DFT results

* NbO9Pb3TaZn (P3m1, No. 156): LAK (remark: doubtful: it includes the strain energy of another functional's geometry) E_f -2.28 eV atom⁻¹
* GeH6Hg (Fm-3m, No. 225): WC E_f 0.26 eV atom⁻¹
* Ir4RuSi5 (Cmmm, No. 65): GGA-PBEsol E_f -0.47 eV atom⁻¹
* In3Ga4BSb8 (P3m1): r²SCAN E_f -0.04 eV atom⁻¹